Calculated properties

rev-vdW-DF2 gives a single Ru-for-Ti substitution 0.6 Å deep in the Si/Ti-terminated C54-TiSi2(131) slab (unit cell with a < b < c) a nearest-neighbor Ru–Ti distance of 3.05 Å.